Q: What does TASK give for (V_N + F) near the interface of Al0.25Ga0.75N(0001) with overlying Al2O3 (4.0 Å from the Al2O3/Ga-face Al0.25Ga0.75N(0001) interface (interface 1), on the Al0.25Ga0.75N side) (remark: one site in one model; the same calculation in HSE06 missed its lab check)?
A: The Fermi level position above the Al0.25Ga0.75N VBM where the stable charge state changes between +2 and 0 is 2.25 eV.

Task: estimate the TASK result for an Al vacancy near the interface of SiO2 on the polar faces of Al0.25Ga0.75N (Al0.25Ga0.75N side of interface 2, the N-face (000-1) of Al0.25Ga0.75N facing SiO2, 3.9 Å in, 4 N neighbours) (remark: one site in one model; a metastable level in HSE06; the defect moves or rebonds away from this site; not converged with the cell's size; the same calculation in HSE06 missed its lab check).
Answer: Fermi level position above the Al0.25Ga0.75N VBM where the stable charge state changes between +3 and +2 0.74 eV

Q: What does r2SCAN give for a near-interface N dangling bond back-bonded to two Si for Si3N4 on polar Al0.25Ga0.75N faces (interface 2 between Al0.25Ga0.75N (N face, (000-1)) and amorphous Si3N4, 2.6 Å into the Si3N4) (remark: one site in one model; the same calculation in HSE06 missed its lab check)?
A: The Fermi level position above the Al0.25Ga0.75N VBM where the stable charge state changes between +1 and 0 is 1.36 eV and the Fermi level position above the Al0.25Ga0.75N VBM where the stable charge state changes between 0 and -1 is 1.76 eV.